Simulation summary

PET-MAD-S 1.6 (machine-learned potential) gives the Au3 Cu1 Hf2 (110) surface (space group P4mm, no. 99) (film thickness 4.9 Å) a surface energy of 1.3 J/m².
r²SCAN+D3(BJ) predicts that a $\mathrm{O_{i}}^{0}$ center in La1 O4 V1 (space group I4$_1$/a, no. 88) (48-atom cell, μ$_i$ = μ$_i$(pure element)) has a defect formation energy of 1.4 eV.
GAM gives the Co1 Ni3 Pt3 (11-20) surface (space group R3m, no. 160) (film thickness 6.6 Å) a density of states within about 0.2 eV of the Fermi level of 1.479 states/eV per atom, a spin polarisation near the Fermi level of -68.36 % and a largest spin moment on one atom of 2.090 μB.
HISS gives a film with its surfaces parallel to the (110) planes of Ir1 Mn1 Ti4 (~8 Å thick, outermost Ir replaced by Cu) a work function of 4.2 eV.
optPBE-vdW predicts that the F6 K1 Os1 (11-20) surface (space group R-3, no. 148) (film thickness 7.5 Å) has a net moment of 0.4 μB per atom.
DFT-r2SCAN gives Ag1 Cu3 Pt8 (space group P-4m2, no. 115) (remark: doubtful: it includes the strain energy of another functional's geometry) an energy of formation of 0.1 eV per atom.
HISS predicts that the (11-20) surface of HfPt2O6 (space group P-31m) (10.4 Å film) has a calculated smallest direct gap of 2.448 eV.
optB88-vdW gives Cd5 Se4 Te2 Zn1 (space group P3m1, no. 156) a calculated gap between filled and empty levels of 0.000 eV.
GW (G₀W₀@PBEsol) gives a $\mathrm{Ru_{Mg}}$ center in Mg1 Mo1 N2 (space group P6$_3$/mmc, no. 194) (sublattice concentration 1/8) a calculated widest gap near the Fermi level of 0.888 eV and a calculated gap between filled and empty levels of 0.888 eV.
PBEsol+DMFT predicts that Sn substituting for Co (12-fold site) in Co4N (space group Pm-3m) (1 in 32) has a largest lasting moment of a d shell in the paramagnet of 1.788 μB and a largest instantaneous moment of a d shell of 1.939 μB.
DFT-r2SCAN gives Ti5AgAl4 (space group P4/mmm) a density of states within about 0.4 eV of the Fermi level of 0.846 states/eV per atom.
SevenNet-l3i5+D3(BJ) (machine-learned potential) predicts that a sheet of Mo2S3Te (space group C2/m) (3 layers) has a cleavage energy of 0.5 J/m².
DFT-PBEsol predicts that the Co1 Sn1 Ti1 (100) surface (space group Pnma, no. 62) (film thickness 12.4 Å) has a surface energy of 1.7 J/m².
AM05 gives the As1 Ga3 N1 P1 (010) surface (space group Imm2, no. 44) (film thickness 7.4 Å) (remark: doubtful: it includes the strain energy of another functional's geometry) a surface energy of 0.6 J/m².
DFT (LDA) predicts that the Cu1 Ni1 Zr2 (001) surface (space group P2$_1$/m, no. 11) (film thickness 11.9 Å) (remark: doubtful: it includes the strain energy of another functional's geometry) has a surface energy of 2.3 J/m².
TM predicts that Al1 As1 Ga4 Sb4 (space group Cm, no. 8) has a mean electron mass of 0.04 electron masses.